DFT results

compound	case	functional	remark	integrated IR absorption intensity per cell, polarised along the surface normal [km/mol]
α-cristobalite SiO2(101) with 4.9 single silanols per nm²	band of the O-H stretch of weakly hydrogen-bonded OH bonded to Si (the highest in wavenumber of 3 such; one mode per cell) at the reacting site after the step O-H* + HfCp2Cl2 → O-Hf(C5H5)2Cl* + HCl, 1.6 nm² cell	rev-vdW-DF2	not checked against measurements; the product may have lower forms	65